{"formula": "one In atom on free-standing monolayer h-BN with a single B vacancy, at 4% biaxial tension", "case": "where it lands, in a periodic sheet of 71 atoms", "xc": "r2SCAN+rVV10", "highest filled level relative to the vacuum (on the atom's side) [eV]": -5.83, "lowest empty level relative to the vacuum (on the atom's side) [eV]": -3.16}
{"formula": "one Sc atom on free-standing monolayer 1T-PtS2 with one S vacancy in the upper face", "case": "where it lands from above, in a periodic sheet of 47 atoms", "xc": "HSE06+rVV10 on r2SCAN+rVV10 geometries", "highest filled level relative to the vacuum (on the atom's side) [eV]": -5.89, "lowest empty level relative to the vacuum (on the atom's side) [eV]": -5.49}